First-principles data

With DFT-PBEsol, we obtain for C1 Ge1 N2 O1 (#9) a ρ of 4.391 g/cc, a nearest-neighbor distance averaged over all atoms of 1.505 Å, a unit-cell edge length a of 8.411 Å, a cell length b of 5.183 Å, a c of 4.467 Å and a lattice angle β of the conventional cell of 92.12 degrees.
With DFT-PBE, we obtain for iodine replacing tellurium (I(Te)) in a sheet of Te2 W1 (1-in-24 replacement) (remark: doubtful) a work function Φ of 3.49 eV.
With DFT-PBE, we obtain for the (100) surface of Pd2GeSi (Pmn21) (7.0 Å film) an electronic density of states near the Fermi level (within about 0.2 eV) of 0.375 states/eV per atom.
Calculations on a neutral native tellurium interstitial (Teᵢ) in S1 Te1 W1 (#156) (36-atom simulation cell) with PBE+D3(BJ) yield a maximum host-atom displacement of 1.642 Å.
With DFT-PBEsol, we obtain for barium replacing potassium (Ba(K)) (10-fold site) in Hg1 K4 P2 (#166) (1-in-16 replacement) a calculated width of the largest electronic gap close to E_F of 0.935 eV and a calculated E_LUMO − E_HOMO of 0.000 eV.
With SevenNet-l3i5 (machine-learned potential), we obtain for Hf5 N5 S2 (#12) an atomic volume of 14.5 Å³/atom.
Calculations on the (11-20) surface of HgIn (R-3m) (11.1 Å film) with DFT-PBE yield a nearest-neighbor distance averaged over all atoms of 3.087 Å, a height difference between the highest and lowest nuclei in the film of 9.593 Å and a minimum nearest-neighbour distance of 3.059 Å.
With DFT (LDA), we obtain for a sheet of ordered MoSe₀.₂₅S₀.₇₅Te (remark: doubtful) an electron affinity (EA) of 4.82 eV.